| formula | space group | case | method | remark | substitutional energy [eV] |
|---|---|---|---|---|---|
| rhombohedral Mg1 O6 W1 Zn2 | R3, rhombohedral | Al-on-Zn substitution (3-fold site), 1 in 8 | DFT-r2SCAN | - | -2.58 |
| orthorhombic Au4 Ge3 Mg1 Sr2 | C222, orthorhombic | Sn-on-Ge substitution (4-fold site), 1 in 9 | DFT-PBEsol | - | -0.31 |
| BaIrRhB2 | I-4m2 | S substituting for B, 1 in 10 | vdW-DF3-opt2 | - | -0.75 |
| haydeeite (MgH6Cu3O6Cl2) | - | P-on-O substitution, 1 in 18 | DFT-HSE06 | - | 4.95 |
| tetragonal Au9 Cu1 In2 | P4/mmm, tetragonal | Ag-on-Au substitution (site 4 of 4), 1 in 18 | rVV10 | doubtful: it includes the strain energy of another functional's geometry | -0.06 |
| Ga3AlN3As | Pm | Hg substituting for Ga (site 4 of 6), 1 in 12 | r2SCAN+SOC | doubtful: it includes the strain energy of another functional's geometry | 1.37 |
| tetragonal Ca2 O7 Ru2 | I41/amd, tetragonal | Cl-on-O substitution (next to 4 Ca), 1 in 28 | DFT-HSE06 | - | 0.06 |
| orthorhombic Ga1 La2 Rh4 Sn3 | C222, orthorhombic | Pb-on-Sn substitution (4-fold site), 1 in 9 | optB88-vdW | doubtful: it includes the strain energy of another functional's geometry | 0.83 |
| tetragonal Ag1 Ga1 Hg2 S4 | I-42m, tetragonal | Cd-on-Ag substitution, 1 in 4 | DFT-PBEsol | - | -0.24 |
| rhombohedral Bi10 Se3 | R-3m, rhombohedral | P-on-Se substitution (3-fold site), 1 in 12 | HSE06+D3(BJ) | - | 1.00 |
| monoclinic Fe11 Si1 | C2/m, monoclinic | Os-on-Fe substitution (site 1 of 5), 1 in 33 | SevenNet-l3i5 (machine-learned potential) | - | 1.01 |
| chalcopyrite MgSiAs2 | I-42d | Y substituting for Mg, 1 in 16 | optB88-vdW | doubtful: it includes the strain energy of another functional's geometry | 0.58 |
| orthorhombic magnesium cyanamide (MgCN2) | Pnma, orthorhombic | P-on-N substitution (site 2 of 2), 1 in 16 | r2SCAN+rVV10 | - | 3.67 |
| CdZn5S2Se4 | P3m1 | Cl substituting for Se (site 1 of 4), 1 in 12 | WC | doubtful: it includes the strain energy of another functional's geometry | 1.20 |
| monoclinic Ag2 Ge1 S3 | Cm, monoclinic | Mg-on-Ag substitution, 1 in 12 | DFT-PBEsol | doubtful | -1.76 |
| monoclinic hafnium disilicide (HfSi2) | C2/c, monoclinic | Pb-on-Si substitution (next to 6 Hf and 2 Si), 1 in 20 | OFR2 | doubtful: it includes the strain energy of another functional's geometry | 2.31 |
| NiAs-type titanium monoselenide | P63/mmc, hexagonal | Nb-on-Ti substitution, 1 in 18 | DFT-r2SCAN | - | 0.98 |
| B1 yttrium nitride | - | Au-on-Y substitution, 1 in 16 | rVV10 | doubtful: it includes the strain energy of another functional's geometry | 6.68 |
| MgTa2O6 | P42/mnm | Re substituting for Ta, 1 in 8 | DFT-r2SCAN | doubtful | 5.77 |
| orthorhombic bismuth tantalate (BiTaO4) | Pnc2, orthorhombic | Sn-on-Bi substitution, 1 in 4 | WC | doubtful: it includes the strain energy of another functional's geometry | 0.35 |
| cubic In1 Pd3 | Pm-3m, cubic | Lu-on-In substitution, 1 in 8 | PET-OMAD-S (machine-learned potential) | - | -1.18 |
| chalcopyrite silver indium sulfide | I-42d, tetragonal | Ru-on-In substitution, 1 in 8 | DFT-HSE06 | doubtful: it includes the strain energy of another functional's geometry | 2.85 |
| Mg2SiO4 | I41/amd | Nb substituting for Mg, 1 in 8 | DFT (LDA) | doubtful: it includes the strain energy of another functional's geometry | 4.72 |
| SrTa4O11 | P6322 | Nb substituting for Ta (site 2 of 2), 1 in 8 | BLYP | doubtful: it includes the strain energy of another functional's geometry | 0.82 |
| stannite-type Cu2ZnGeTe4 | - | Ta-on-Zn substitution, 1 in 4 | DFT-HSE06 | - | 2.31 |
| InAlP2 | I-42d | Cd substituting for In, 1 in 8 | PET-MAD-S 1.6 (machine-learned potential) | - | 0.67 |
| chalcopyrite magnesium silicon phosphide | I-42d, tetragonal | Ca-on-Mg substitution, 1 in 10 | r2SCAN+D3(BJ)-ATM | - | -0.34 |
| chalcopyrite-type zinc tin antimonide | - | Ag-on-Sn substitution, 1 in 8 | DFT-PBEsol | - | 1.12 |
| Hf2Si | I4/mcm | Pd substituting for Si, 1 in 8 | DFT-PBEsol | - | 1.57 |
| tetragonal H5 Mg1 Rb3 | I4/mcm, tetragonal | Bi-on-Mg substitution, 1 in 4 | WC | doubtful: it includes the strain energy of another functional's geometry | 2.73 |
| InGa4N5 | Imm2 | O substituting for N (next to 2 Ga and 2 In), 1 in 15 | DFT-HSE06 | doubtful: it includes the strain energy of another functional's geometry | -1.26 |
| PdSe2 | Pa-3 | Ni substituting for Pd, 1 in 8 | PET-OMat-S (machine-learned potential) | - | 0.16 |